Simulation summary

[r2SCAN+U] NiTeO3 in P6322: formation energy per atom = -1.2 eV atom⁻¹
[r2SCAN meta-GGA] Ca₄YNi₈Si₂ in I4₁/a: formation energy per atom = -0.3 eV atom⁻¹
[r2SCAN meta-GGA] Zr₂Si₃Te in Cmcm: magnetic moment = 0.0 μB per atom
[HSE06 hybrid DFT] Ba₃Si₄Te in I4/mcm: calculated E_gap = 1.3 eV